Simulation summary

MoSi2(101) on top of Cu3VS4(110) / r2SCAN+rVV10 with HSE06 band edges (remark: this method failed a lab check: a barrier's change between two metals on one substrate) / Φ_Bn 0.70 eV / Φ_Bp 1.30 eV
Sr0.6Ta0.4O1.6–4H-SiC interface / r2SCAN with hybrid band edges (remark: a learned potential made the glass; this method failed a lab check: barrier for electrons) / CBO (Sr0.6Ta0.4O1.6 − 4H-SiC) -0.129 eV
Fe3C(011) on top of rhombohedral LaAlO3(11-20) / r2SCAN+rVV10 with HSE06 band edges (remark: this method failed a lab check: a barrier's change between two metals on one substrate) / Φ_Bn 1.31 eV / Φ_Bp 3.94 eV
TaB2(10-11) on top of Ba3In2O6(001) / r2SCAN+rVV10 with HSE06 band edges (remark: this method failed a lab check: a barrier's change between two metals on one substrate) / Φ_Bn -0.40 eV / Φ_Bp 2.51 eV
Y3Ge5 on 4H-SiC(0001) / r2SCAN with HSE06 band edges (remark: this method failed its lab check) / Φ_Bn 1.25 eV / Φ_Bp 1.89 eV
SrTl(111) on top of cubic ZrO2(111) / r2SCAN+rVV10 with HSE06 band edges (remark: this method failed a lab check: a barrier's change between two metals on one substrate) / Φ_Bn 0.57 eV / Φ_Bp 4.42 eV
TiAl3(112) on top of 4H SiC(11-20) / r2SCAN+rVV10 with HSE06 band edges (remark: this method failed a lab check: a barrier's change between two metals on one substrate) / Φ_Bn 1.64 eV / Φ_Bp 1.50 eV
Im-3m Nb(110) on I41/amd LuVO4(110) / r2SCAN+rVV10 with HSE06 band edges (remark: this method failed a lab check: a barrier's change between two metals on one substrate) / Φ_Bn 0.49 eV / Φ_Bp 3.93 eV
Zr2Pd on O-terminated diamond(100) / r2SCAN with HSE06 band edges (remark: this method failed its lab check) / Φ_Bn 3.08 eV / Φ_Bp 2.22 eV
carbon replacing silicon at the interface between Y3Si5(0001) and Si(111), 1.3×10¹⁴/cm² / r2SCAN (remark: another sort of site lies lower; an idealized interface; this method failed its lab check) / electron Schottky barrier height 0.13 eV / p-type SBH 0.65 eV
NiGe on InGaP2(110) / r2SCAN with HSE06 band edges (remark: this method failed a lab check: a barrier's change between two contacts on one III–V crystal; this method failed a lab check: a barrier's change between two nitrides or other such compounds on Si or Ge) / Φ_Bn 0.79 eV / Φ_Bp 0.95 eV
ZrC on H-terminated diamond(100) / r2SCAN with HSE06 band edges (remark: this method failed its lab check) / Φ_Bn 4.19 eV / Φ_Bp 1.11 eV
Hf2Ga3 on AlGaN2(0001) / r2SCAN with HSE06 band edges (remark: this method failed its lab check) / Φ_Bn 1.20 eV / Φ_Bp 2.98 eV
YCu2 on H-terminated diamond(110) / r2SCAN with HSE06 band edges (remark: this method failed its lab check) / Φ_Bn 3.72 eV / Φ_Bp 1.57 eV
Pb on ZnSe(001) / r2SCAN with HSE06 band edges (remark: this method failed a lab check: a barrier's change between two contacts on one III–V crystal; this method failed a lab check: a barrier's change between two nitrides or other such compounds on Si or Ge) / Φ_Bn 1.02 eV / Φ_Bp 1.27 eV; vs measured: Pb on ZnSe: Schottky barrier for electrons = 1.15 eV (300 K, n-type; average where reported values spread)
interface between CuZn(110) and Sn-terminated SrSnO3(010) / r2SCAN+rVV10 with HSE06 band edges / Φ_Bn 0.84 eV